We ran harmonic transition-state theory on optB88-vdW//rev-vdW-DF2 on the reaction Ru(hfac)2(CO)2* → Ru(CF3C(O)CC(CF3)O)(hfac)(CO)2* + H* on Ru(0001) (hfac: hexafluoroacetylacetonate) (remark: the same calculation in rev-vdW-DF2 missed its lab check on barriers) and found that its log10 of the forward rate constant in s⁻¹ (200 °C) is 1.5, its log10 of the forward rate constant in s⁻¹ (300 °C) is 3.6, its log10 of the forward rate constant in s⁻¹ (400 °C) is 5.1, its log10 of the backward rate constant in s⁻¹ (300 °C, per site at unit coverages) is -5.5 and its log10 of the reaction probability per collision from the gas (300 °C) is 0.0. When the surface step CH₃* + O* → CH₂* + OH* on the (111) face of molybdenum is calculated with harmonic transition-state theory on r²SCAN+rVV10//rev-vdW-DF2 (remark: the same calculation in rev-vdW-DF2 missed its lab check on barriers), the log10 of the forward rate constant in s⁻¹ (200 °C, per site at unit coverages) is 1.9, the log10 of the forward rate constant in s⁻¹ (300 °C, per site at unit coverages) is 3.8, the log10 of the forward rate constant in s⁻¹ (400 °C, per site at unit coverages) is 5.1 and the log10 of the backward rate constant in s⁻¹ (300 °C, per site at unit coverages) is 8.3.